When orthorhombic MnIr5 (Cmmm, No. 65) is calculated with MACE-MPA-0 (machine-learned potential), the bulk modulus is 325 GPa. We ran PET-OMat-S (machine-learned potential) on tetragonal WIr2Pt2 (P4/n, No. 85) (superlattice, 2/2 stacking) and found that its bulk modulus is 286 GPa. When rock-salt InSb (Fm-3m) is calculated with DFT-r2SCAN, the bulk modulus is 55 GPa. Experimentally, InSb (zincblende, F-43m) has a bulk modulus of 47 GPa. When tetragonal Pd2Pt2NiCu3 (P4mm, No. 99) (superlattice, 1/1 stacking) is calculated with SevenNet-0 (machine-learned potential), the bulk modulus is 188 GPa. When tetragonal FeCoZnSi (P4/mmm, No. 123) (superlattice, 1/1 stacking) is calculated with PET-OMat-S (machine-learned potential), the bulk modulus is 173 GPa. We ran PET-OMAD-S (machine-learned potential) on monoclinic YGaGe (P2/m, No. 10) (superlattice, 1/1 stacking) and found that its bulk modulus is 71 GPa. We ran PET-OMat-S (machine-learned potential) on rhombohedral Li2WS3 (R-3c, No. 167) and found that its bulk modulus is 81 GPa. When orthorhombic ScCoBC (Pmm2, No. 25) (superlattice, 1/1 stacking) is calculated with DFT-HSE06, the bulk modulus is 168 GPa. When tetragonal MoPd2 (I4/mmm, No. 139) is calculated with EAM (force field), the bulk modulus is 138 GPa. We ran MACE-MPA-0 (machine-learned potential) on tetragonal Zr2Ta2FeCo (P42_12, No. 90) (superlattice, 1/1 stacking) and found that its bulk modulus is 170 GPa. We ran SevenNet-0 (machine-learned potential) on tetragonal BaMg2AuZn (I4mm, No. 107) (remark: doubtful: it relaxed to a cell whose proportions differ from the given one's by over 8%) and found that its bulk modulus is 34 GPa. When tetragonal BaPtGaSn2 (I4mm, No. 107) is calculated with MACE-MPA-0 (machine-learned potential), the bulk modulus is 57 GPa.